DFT results

As measured, unstrained Mn2Sb (C38 type, P4/nmm) has a = 4.09, c = 6.57 Å. As measured, unstrained Mn2Sb (P4/nmm) has a density of 7 g/cm³. DFT-PBE gives tetragonal Mn2Sb (P4/nmm) (-1.5% uniaxial strain along [001]) a unit cell dimension a of 3.922 Å, a c-axis length of 6.366 Å, a crystal density of 7.855 g cm⁻³, an average nearest-neighbor distance ⟨dNN⟩ of 2.648 Å, a minimum first-shell coordination distance d_min of Sb of 2.726 Å and a longest Sb–neighbour distance in the first coordination sphere of 2.779 Å. DFT-PBE predicts that hexagonal SnGe (P6₃/mmc) has a bulk modulus B0 of 47 GPa. DFT-PBE gives rhombohedral Pb₄Ge₃Sn (R3m) a DOS near EF (about ±0.2 eV) of 0.202 states/eV per atom. PBE0@PBE predicts that Y4AsO4Cl (P2/m) (+0.5% uniaxial strain along [010]) has a computed min. direct gap of 2.738 eV. DFT-PBEsol gives cubic TaBiBa₂O₆ (Fm3̄m) an isotropic shear modulus μ (Hill approximation) of 59.23 GPa, a Young's modulus (Voigt–Reuss–Hill average) of 155.6 GPa, a single-crystal elastic constant C11 of 277.5 GPa, a single-crystal elastic constant C12 of 69.75 GPa and a single-crystal elastic constant C44 of 39.92 GPa. DFT (LDA) predicts that monoclinic Pd₂CoRuSi₈ (P2/m) has an enthalpy of formation of -0.42 eV atom⁻¹. DFT-PBEsol gives orthorhombic NiCo₃Si₈ (Cmmm) a volume of 12.6 Å3/atom. MACE-MPA-0 (machine-learned potential) predicts that Ti3Ta2Ru4Cu (P4mm) (+0.8% biaxial strain in the (001) plane) has an E_strain of 1.480 meV atom⁻¹ and a mean in-plane normal stress in the tension-positive convention of 1.939 GPa.